Computed values

Task: estimate the r2SCAN+rVV10 result for Ba3OSe2 [C2/c].
Answer: E_f -2.47 eV/atom

Task: estimate the r²SCAN result for La2NiPt3Al4 [P-4m2] (remark: elastically unstable).
Answer: stiffness matrix element C11 158 GPa, stiffness matrix element C12 89.9 GPa, stiffness matrix element C13 106 GPa, stiffness matrix element C33 157 GPa, stiffness matrix element C44 19.9 GPa and stiffness matrix element C66 -3.8 GPa

Q: What does r²SCAN give for Ba2PdCuSn4 [Amm2] (remark: metallic, and in good metals electrons carry most of the heat)?
A: The B/G is 1.81, the longitudinal speed of sound is 3.69 km/s, the transverse wave speed cT is 2.08 km/s, the average sound velocity is 2.31 km/s, the TD is 227 K and the lower limit of lattice thermal conductivity is 0.48 W m⁻¹ K⁻¹.

Task: estimate the HSE06 result for RbNaRhCl6 [P312].
Answer: max. abs. magnetic moment per Rh atom (within atomic spheres) 0.68 Bohr magnetons

Task: estimate the r²SCAN result for PdZn7 [Fm-3m].
Answer: G 38.8 GPa, elastic modulus 104 GPa, negative ratio of transverse to axial strain 0.35, crystal density 8.42 g/cm³, bulk modulus of elasticity 113 GPa and universal anisotropy index A^U 1.5

Task: estimate the r2SCAN+U result for Fr2K4Fe2O5 [C2/m].
Answer: me* (DOS) 0.50 m_e, Nc at room temperature 8.8e+18 cm^-3, ΔE to next CB (same spin) 1.28 eV, effective mass (holes) 7.2 m_e, effective hole mass for density of states calculations 9.8 m_e and VB effective density of states at room temperature 7.7e+20 cm^-3

Q: What does r²SCAN give for Nb3PN [Cmcm]?
A: The nearest-neighbour bond length d(Nb–N) is 2.13 Å and the nearest-neighbour bond length d(Nb–P) is 2.49 Å.

Q: What does r²SCAN give for La3ZnGe3 [Imm2]?
A: The plasma frequency is 1.69 eV, the rms band velocity at the Fermi level is 2.48 ×10⁵ m/s, the figure of merit ρ0λ is 47.1 ×10⁻¹⁶ Ω m², the minimum plasma energy ħω_p is 0.59 eV, the maximum plasma frequency is 2.64 eV and the ρ × λ (best axis) is 20.9 ×10⁻¹⁶ Ω m².

Q: What does r2SCAN+U+rVV10 give for Cs3TlV2Br9 [C2/m]?
A: The computed lowest direct bandgap is 0.15 eV and the computed Eg (with SOC) is 0.15 eV.

Q: What does r²SCAN give for Y3Mg3CuZn2 [P-62m] (remark: metallic, and in good metals electrons carry most of the heat)?
A: The κe (Wiedemann–Franz, 300 K) is 17 W m⁻¹ K⁻¹, the B/G is 1.92, the longitudinal speed of sound is 4.81 km/s, the transverse wave speed cT is 2.67 km/s, the average sound velocity is 2.97 km/s, the TD is 315 K and the lower limit of lattice thermal conductivity is 0.71 W m⁻¹ K⁻¹.

Task: estimate the r²SCAN result for Y3ScSn2C [Immm].
Answer: nearest-neighbour bond length d(Sc–C) 2.28 Å, nearest-neighbour bond length d(Y–C) 2.38 Å and nearest-neighbour bond length d(Y–Sn) 3.18 Å

Q: What does r²SCAN give for Sr2ZnNbO6 [C2/m]?
A: The 3d-projected electron count per Zn site in the occupied bands is 9.8, the occupied Zn 3d band centre relative to EF is -4.93 eV, the 4d-projected electron count per Nb site in the occupied bands is 2.6, the occupied Nb 4d band centre relative to EF is -3.52 eV, the 2p-projected electron count per O site in the occupied bands is 5.1 and the occupied O 2p band centre relative to EF is -2.00 eV.